Computed values

r²SCAN predicts that YMg2In3 (P4/mmm) (spin-orbit: if heavy) has a r2SCAN square-wire resistivity ρ (w = 8 nm, T = 300 K, any SOC correction included) of 35.4 μΩ·cm.